Calculated properties

With PBEsol, we obtain for V at the Σ3 (112)[1-10] symmetric tilt grain boundary in fcc Cu (one solute atom per 0.63 nm²) (remark: only its sign in r2SCAN was checked against measurements) a Rice-Wang strengthening energy per solute atom (positive = strengthening, negative = embrittling), solute in its most stable site on either fracture surface of 0.02 eV.

Calculations on the etch step (*Ge)Ge(OH)3 + HF(g) → *GeH + GeF(OH)3(g) (HF breaking the last Ge-Ge back bond; once the site has reacted with 2 H2O) on Ge(111) with a monolayer of H (one on each outermost Ge atom) (in-plane cell area of 1.25 nm²) with r²SCAN+rVV10 (remark: not checked against measurements) yield an adsorption energy E_ads before reaction (negative = exothermic) of -0.57 eV.

Calculations on TS2 for Ge–O cleavage in Ge(OGeH3)2(OH)-OGeH3 (GeO2 cluster model) by F⁻ in water (3 further explicit waters, etchant at 1 mol/L, associative path; at this point: 2 H transfers) with B3LYP-D4/C-PCM yield a Ge–O distance to the leaving group of 1.783 Å and a magnitude of the unstable-mode frequency of 933 1/cm.

Calculations on the Ge_Y–Al_Y pair in C-type Y2O3 (charge 0, spin 1/2, on the Y site with 6 O at a mean 2.28 Å and the Y site with 6 O at a mean 2.28 Å, about C1 symmetry, nucleus: Y with 6 O at 2.25 to 2.37 Å, 3.79 Å from the atom with the most spin) with r²SCAN on HSE06 geometries (remark: this charge is never the stable one) yield a site spin magnetisation (Voronoi-cell integration) of 0.007 electrons.

Calculations on (Ca, Ti) co-doped layered hexagonal AlN with 16.7% Ca and 16.7% Ti on the cation sites, layers held flat (lattice-matched in plane to wurtzite (0001), biaxially strained by -2%, one SQS supercell (Al32Ca8Ti8N48)) with HSE06 on r²SCAN+rVV10 geometries (remark: not checked against measurements) yield a valence band maximum relative to that of the wurtzite film, aligned at the anions of 0.47 eV and a lowest unoccupied eigenvalue with the wurtzite film's set to zero (anion alignment) of -0.28 eV.

Calculations on the fourth transition state in the aqueous cleavage of the Si-N bond of Si(NH2)2(OH)-NHSiH3 (a cluster model of silicon nitride) by OH⁻ (4 further explicit waters, etchant at 1 mol/L, associative path; at this point: H transfer) with B3LYP-D4/C-PCM yield a Si–N distance to the leaving group of 2.055 Å and a magnitude of the unstable-mode frequency of 688 1/cm.

Calculations on an O atom (bonded to 2 In and 1 Zn; 2.84 Å from the defect) at interstitial H (charge +1; as a hydroxyl; nearest metals In at 2.6 Å, In at 2.6 Å, In at 2.6 Å, In at 2.8 Å and In at 3.4 Å) in amorphous In-Zn-O with In:Zn = 5:1 with r2SCAN (remark: not checked against measurements; a learned potential made the glass; without the cell's charged background, about 0.2 eV higher per unit of positive charge; with the core hole its sign may differ) yield an O 1s binding energy shift in the initial-state approximation, relative to the O mean in the pristine film of -0.31 eV and a defect-induced initial-state shift in the O 1s binding energy of the same atom of 0.38 eV.

With r2SCAN, we obtain for an O atom (bonded to 2 In and 2 Zn; 2.74 Å from the defect) at an O vacancy (charge +2; the missing O was bonded to 2 In and 2 Zn; nearest metals Zn at 2.1 Å, In at 2.3 Å, In at 2.3 Å, Zn at 2.4 Å and Zn at 3.5 Å) in amorphous mixed oxide of indium, gallium and zinc in the atomic proportions 2:1:3 (remark: such values missed their lab check; a learned potential made the glass) a ¹⁷O quadrupole coupling constant (C_Q) of 2.32 MHz and an EFG tensor asymmetry of 0.78.

Calculations on a Ga atom (bonded to 5 O; 3.07 Å from the defect) at an O vacancy with one H 3.0 Å away (charge -1; as H on metal; the missing O was bonded to 3 Ga; the metals nearest to the vacant site are Ga at 1.0 Å, Ga at 1.8 Å, Ga at 2.5 Å, Ga at 3.0 Å and Ga at 3.2 Å) in a-Ga2O3 with r2SCAN (remark: not checked against measurements; a learned potential made the glass; metals trap two of the electrons; includes a lasting rearrangement of the glass; without the cell's charged background, about 0.2 eV higher per unit of positive charge; with the core hole its sign may differ) yield a Ga 1s binding energy shift in the initial-state approximation, relative to the Ga mean in the pristine film of -0.17 eV and a defect-induced initial-state shift in the Ga 1s binding energy of the same atom of -0.02 eV.

With rev-vdW-DF2, we obtain for the band of the umbrella of CH3 bonded to In (2 modes per cell) at the reacting site after the step InMe3 → InMe2* + Me* on bare Rh(111) (1.0 nm² cell) (remark: such values missed their lab check in r2SCAN+rVV10; the product may have lower forms) an intensity-weighted ⟨ν̃_harm⟩ of 1088 1/cm.

With HSE06-D3(BJ)//r²SCAN+rVV10, we obtain for the etch step (*N)2(*NH)Si(OH) + HF(g) → (*N)2SiF(OH)···*NH2 (HF adding across the Si-N back bond (to *NH)) on β-Si3N4(0001) (OH: 6.0 nm⁻², NH: 6.0 nm⁻²) (in-plane cell area of 1.50 nm²) (remark: r2SCAN+rVV10 missed its lab check on barriers; the surface is metastable, as it has a lower form) a reverse activation barrier of 0.20 eV.

With rev-vdW-DF2, we obtain for the conversion of adsorbed cyclo[CH(SiCl3)CHCHCHCH] into adsorbed Cp (cyclopentadienyl) and adsorbed SiCl3 on Si-terminated ZrSi2(021) (axes c < a < b) a Si-C separation at the saddle point for the dissociating bond of 2.49 Å, a ν_imag of the transition state (magnitude, slab frozen) of 147 1/cm, a net Bader charge on the adsorbate in the activated complex of -1.15 e and a ZPE correction to the forward barrier of -0.08 eV.

With r2SCAN, we obtain for the point defect Ta_i in zircon-type ZrSiO4 (remark: the spin is unsure; a lower state may be missing) a number of unpaired electrons in the -3 charge state of 0.0.

With r²SCAN molecular dynamics, we obtain for the recoil ejection of TiCl from the surface of initially bare TiN(100), then modified (added Cl: 8.4 per nm²) (kick along the outward normal to the group TiCl as a whole, which has 5 Ti-N bonds to the surface and whose Ti lies 2.21 Å below the highest atom, 0.71 nm² cell at 0 K, one trajectory after a recoil of 10.87 eV) a ΔE_pot(t = 10.25 fs) of 0.67 eV, a ΔE_pot(t = 21.51 fs) of 1.94 eV, a ΔE_pot(t = 33.32 fs) of 3.38 eV, a ΔE_pot(t = 46.19 fs) of 3.95 eV, a ΔE_pot(t = 60.48 fs) of 4.02 eV and a ΔE_pot(t = 74.55 fs) of 4.27 eV.

With r²SCAN molecular dynamics, we obtain for one impact of a neutral 50 eV Ar atom on non-crystalline SiO2 with F, in reconstructed form (0° incidence (along the normal), aimed 0.1 Å from the top Si atom, passing an F 0.8 Å above the top at 0.89 Å and an Si 0.4 Å below the top at 0.10 Å, slab temperature 0 K, depths from the uppermost host atom, positive into the slab) (remark: one trajectory, not a mean; a learned potential made the glass) a distance of the incident particle from the nearest target atom 25.6 fs into the simulation of 1.54 Å, a distance of the incident particle from the nearest target atom 38.6 fs into the simulation of 2.16 Å, a distance of the incident particle from the nearest target atom 51.2 fs into the simulation of 2.77 Å, a distance of the incident particle from the nearest target atom 62.7 fs into the simulation of 3.34 Å and a distance of the incident particle from the nearest target atom 74.7 fs into the simulation of 3.88 Å.

Calculations on the H_i–Cd_In pair in zinc-blende InP in F-43m (charge 0, C3v symmetry, local vibrational mode: the 2nd highest of 3 found about its light atoms, a bend or wag of H across its bond to P, 2-fold degenerate) with RPBE at r²SCAN's lattice yield an ω_harm (64-site cell, 1 k-point) of 455 1/cm.

Calculations on the Sc_Ga–Mn_Ga pair in α-GaN (charge +1, spin 3/2, about Cs symmetry, nucleus: N with 1 Mn at 1.96 Å and 3 Ga at 1.97 to 1.98 Å, 1.96 Å from the atom with the most spin) with HSE06 yield an atomic p spin population ρp (PAW sphere) of 0.036 electrons.

Calculations on CH3CH(CH3)OH* dissociation to CH3CH(CH2)OH* + H* on CH2CHCHCH2/Ru(0001) with 2.0 CH2CHCHCH2 species/nm² (A = 1.02 nm²) with RPBE//rev-vdW-DF2 (remark: any barrier to entering the layer is left out) yield an ETS − E(gas-phase reactant) of 1.33 eV.

With LC-ωPBE-D3(BJ)/SMD//B3LYP-D4, we obtain for the aqueous cleavage of the Si-N bond of SiF3-N(SiH3)2 (a cluster model of silicon nitride) by F⁻ (6 further explicit waters, etchant at 1 mol/L, associative path) (remark: this method missed its lab check) a G_rel of the reactant complex (RC) at 25 °C, with the infinitely separated reactants set to zero of 16.2 kJ/mol, a ΔG of the first intermediate (adduct) vs. separated reactants at 25 °C of -29.4 kJ/mol, a G_rel(TS2) at 25 °C (Si–O bond making, isolated reactants = 0) of -4.8 kJ/mol, a second-intermediate free energy referenced to the free reactants (adduct, 25 °C) of -25.2 kJ/mol, a ΔG(TS3, 2 H transfers) vs. separated reactants at 25 °C of 8.0 kJ/mol and a Gibbs free energy of the third intermediate (adduct) relative to the separated reactants at 25 °C of -38.6 kJ/mol.

Calculations on O_i in a-In-Ga-Zn-O (In:Ga:Zn = 1:2:1) (at a site where it rests at charge 0 as a peroxide ion, with O bonded to In at 2.11 Å, In at 2.21 Å, and O bonded to Zn at 2.03 Å, Zn at 2.21 Å, In at 2.25 Å, Fermi level at the conduction band minimum, against ½O2) with DD-PBE0 (remark: a learned potential made the glass; not checked against measurements, and a related check on crystals missed; one site in one model) yield an E_f (q = 0) of 0.53 eV and an E_f (q = -2) of -1.89 eV.

With r²SCAN+rVV10, we obtain for a Nb monomer on bare MgO(100) a nearest-neighbour distance to O at the preferred adsorption site of 2.21 Å, a Δz from the clean surface's topmost atom, at the most stable binding site of 2.29 Å, an atoms-in-molecules (AIM) charge at the lowest-energy site of -0.03 e and an abs(μ_spin) on the adatom (Hirshfeld, lowest site) of 4.29 Bohr magnetons.

With r²SCAN+rVV10, we obtain for a freestanding (100)-oriented tetragonal Hf0.5Zr0.5O2 (P42/nmc) thin film with a thickness of 8 cation layers (top and bottom each with 1 NH instead of O per 37 Å² cell, alternating atomic layers of Hf and Zr, (hkl) in the 3.6 × 3.6 × 5.2 Å setting) (remark: not checked against measurements; it may have no barrier to the lower form; sensitive to the arrangement of H; only metastable; the k-mesh can miss a band edge) an IP (average of both sides) of 5.93 eV, an E_vac − E_CBM averaged over both faces of 1.89 eV and a theoretical band gap (counting any surface states) of 4.04 eV.

With HSE06-D3(BJ)//r²SCAN+rVV10, we obtain for the etch step *AsH2 + *AsH → *As + AsH3(g) (AsH3 forming from AsH2 and a neighbouring AsH; once the site has reacted with 3 HCl) on pristine GaAs(110) (in-plane cell area of 1.35 nm²) (remark: its k-points omit Γ, so the gap may be too wide) a theoretical energy gap Eg of the thin slab with its surface states at the transition state of 2.02 eV.

With r²SCAN+rVV10, we obtain for the reaction Si-H* + Mn(iPr-amd)2 → Si-Mn(iPr-amd)* + HiPr-amd (ligand exchange on a hydrogen-ended surface; iPr-amd = N,N'-diisopropylacetamidinato) on Si(100)-(2×1), with one H on each dimer atom (1.18 nm² cell) a Mn-Si bond length of the newly formed bond in the product of 2.49 Å.